DFT results

Formula	Space group	System	lab value	Functional	Remark	Result
Sn₄S₅Se₃	P1, No. 1	substitutional P impurity at the S site (P_S) (site 5 of 5), 1/10 substitution	-	vdW-DF-C09	doubtful: it includes the strain energy of another functional's geometry	substitutional energy 2.21 eV
InGa3N3As	Cm	-	-	PET-OMAD-S (machine-learned potential)	-	average volume per atom 16.2 Å³/atom
CoNiSi₄ (cobalt nickel silicide)	R3̄m, No. 166	(112̄0) slab, 5.6-Å-thick slab	-	LDA	-	workfunction 5.10 eV
anatase titanium dioxide	-	(1 1 0) slab, 4.0-Å-thick slab	TiO2 (anatase, I41/amd): mean surface energy = 0.74 J/m² (anhydrous surface)	PBEsol+U	-	γ_surf 1.73 J/m2
ZnMg₂Si₂GeP₆	Cm, No. 8	-	-	TPSS	doubtful: it includes the strain energy of another functional's geometry	formation energy referenced to the P31m phases of Mg₃Si₂GeP₆ and Zn₃Si₂GeP₆ 4.761 meV/atom
Nb₂TaHf₂CN₄	Cm, No. 8	-	-	PBEsol	-	density of states within about 0.4 eV of the Fermi energy 0.346 states/eV per atom
SnGe₄Se₂Te₃	Cm, No. 8	-	-	LDA	-	calculated Eg 0.21 eV
B2 nickel monoaluminide	-	-	-	PBE	-	density of states within about 0.2 eV of the Fermi energy 0.420 states/eV per atom; mean Fermi velocity ⟨vF⟩ 6.998 10⁵ m/s
PbFCl-type samarium oxychloride	-	neutral vacant O site (Va_O), calculated in a cell of 24 atoms	-	PBEsol	-	average outward breathing displacement of the defect's nearest neighbours 0.166 Å; greatest distance moved by any host atom 0.177 Å
Rh₂As (rhodium arsenide)	Fm3̄m, No. 225	substitutional P impurity at the As site (P_As), 1/8 substitution	-	r²SCAN	-	density of states within about 0.4 eV of the Fermi energy 0.365 states/eV per atom
InGa₂As₃ (indium gallium arsenide)	I4̄m2, No. 119	(1 0 0) slab, 8.3-Å-thick slab	-	rVV10	-	ionisation energy 4.93 eV
zirconium disulfide	P3̄m1, No. 164	neutral Cu at an interstitial site (Cuᵢ), S-rich chemical potentials, 27 atoms per supercell, biaxial ε∥ = -4.5% in (0001)	-	PBE+D3(BJ)	-	formation energy -0.32 eV